Simulation summary

| Formula | Theory | Remark | E_act vs. separately adsorbed reactants [eV] |
|---|---|---|---|
| *Ru(CH₂CHCHCH₂) + *O → *Ru(CH₂CHCHCH) + *OH on Ru(101̄1) | r2SCAN+rVV10//rev-vdW-DF2 | the same calculation in rev-vdW-DF2 missed its lab check | 1.44 |